HSE06 on r²SCAN geometries gives an O atom (bonded to 3 In at 2.01 to 2.11 Å) in amorphous InGaZnO4 with a low mass density of 4.75 g cm⁻³ (quenched sample no. 6, free of defects) (remark: such values missed their lab check; a learned potential made the glass) a nuclear quadrupole coupling constant C_Q of ¹⁷O of 5.20 MHz. HSE06 on r²SCAN geometries gives an O atom (bonded to 2 Ga and 1 Zn at 1.84 to 2.03 Å) in amorphous InGaZnO_x (In/Ga/Zn molar ratio 4/2/3) (quenched sample no. 5, free of defects) (remark: such values missed their lab check; a learned potential made the glass) a nuclear quadrupole coupling constant C_Q of ¹⁷O of 3.58 MHz. r2SCAN meta-GGA predicts that an O atom (bonded to 1 In and 2 Ga; 3.42 Å from the defect) at an O vacancy holding two H (charge +2; as one H on metal and a hydroxyl; the missing O was bonded to 1 In and 2 Ga; nearest metals Ga at 1.7 Å, Ga at 2.2 Å, In at 2.4 Å, In at 3.2 Å and Ga at 3.4 Å) in amorphous In-Ga oxide (In:Ga = 3:1) (remark: such values missed their lab check; a learned potential made the glass; includes a lasting rearrangement of the glass) has a nuclear quadrupole coupling constant C_Q of ¹⁷O of 6.10 MHz and a quadrupole asymmetry parameter η of 0.31.